A surface Ir atom (bonded to 9 Ir, and to 2 C of the adsorbate; 0.1 Å above the adsorbate-free surface's top heavy atom; one of 2 alike) beside intact adsorbed pyridine on bare (111)-oriented iridium surface (θ = 0.98 nm⁻²) was studied in PBEsol ΔSCF on r2SCAN+rVV10 geometries (remark: its lab check passed, but had no case like this), where its Ir 4f7/2 XPS peak position on a Fermi-referenced binding-energy scale calibrated with one measured line equals 60.62 eV and its binding energy offset of the iridium 4f7/2 photoemission peak from the substrate's own peak equals -0.19 eV.